Simulation summary

At the SevenNet-0 (machine-learned potential) level, AlCoNiSi2 (space group Pm) shows a shear sound speed (polycrystalline) of 2.493 km s⁻¹ and a Debye temperature from elastic wave velocities of 359.5 K.
According to HSE06 hybrid DFT, Cl6Na3Sc (space group R3) has a calculated bandgap energy of 5.8 eV.
According to HSE06 hybrid DFT, AgI4Li3 (space group Pc) has a theoretical density of 3.926 g/cm3, an average nearest-neighbor distance of 2.781 Å, a lattice parameter a of 7.902 Å, a b-axis lattice constant of 9.127 Å, a c-axis length of 7.919 Å and an angle between the a and c axes of the conventional cell of 109.5 °.
At the r2SCAN meta-GGA level, Cd2Si2Sb3P (space group C2) shows a hole effective mass mh* harmonically averaged over directions of 0.136 m₀.